Calculated properties

* Ga3 Ir2 La2 Sb3 (Cm), +1% (001) biaxial strain: PBE largest Ir–ligand distance in the first coordination shell 2.609 angstrom, (001) out-of-plane strain -1.024 %
* IrPt2PdSi4 (Pm), +1.5% uniaxial strain along [001]: PBE largest Ir–ligand distance in the first coordination shell 2.984 angstrom, avg. transverse strain εT -0.500 %